Computed values

compound & case & theory & remark & result \\
\hline
(111)-oriented polar orthorhombic Hf$_{0.5}$Zr$_{0.5}$O$_{2}$ (space group Pca2_1) between short-circuited (0001)-oriented ruthenium electrodes & 6 cation planes thick, ordered alloy, hcp Ru strained to fit the film, abrupt single-domain model, polarization counted from cubic fluorite, with 1/2 H added for each outermost cation at its top interface & TASK on r²SCAN+rVV10 geometries & not checked against measurements & difference in electron barrier height averaged over both contacts (upward minus downward polarisation) -0.10 eV \\
a shorted capacitor of polar (Pca21) Hf0.5Zr0.5O2 (001) between W(110) electrodes & 8 cation planes thick, ordered alloy, bcc W strained to fit the film, abrupt single-domain model, polarization counted from cubic fluorite, with 1/6 O added for each outermost cation at its top interface & TASK on r²SCAN+rVV10 geometries & not checked against measurements & difference in electron barrier height averaged over both contacts (upward minus downward polarisation) -0.02 eV \\
ferroelectric o-phase (Pca21) Hf$_{0.5}$Zr$_{0.5}$O$_{2}$ (001) layer between two grounded Ti-terminated TiN (111) contacts & 8 cation planes thick, ordered alloy, rock-salt TiN strained to fit the film, abrupt single-domain model, polarization counted from cubic fluorite, with 1/2 N added for each outermost cation at its top interface & LDA on r²SCAN+rVV10 geometries & not checked against measurements; a band edge is near the Fermi level in r2SCAN+rVV10, so carriers may spill into the film & difference in electron barrier height averaged over both contacts (upward minus downward polarisation) -0.20 eV \\
(001)-oriented polar orthorhombic Hf$_{0.5}$Zr$_{0.5}$O$_{2}$ (space group Pca2_1) between short-circuited (110)-oriented molybdenum electrodes & 8 cation planes thick, ordered alloy, bcc Mo strained to fit the film, abrupt single-domain model, polarization counted from cubic fluorite, with Ti in place of all the outermost cations at its top interface & r²SCAN+rVV10 & not checked against measurements & difference in electron barrier height averaged over both contacts (upward minus downward polarisation) 0.50 eV; E$_{up}$ − E$_{down}$ per unit area -0.63 J/m²; top-contact voltage for zero energy difference between opposite polarizations, to linear order 0.53 V \\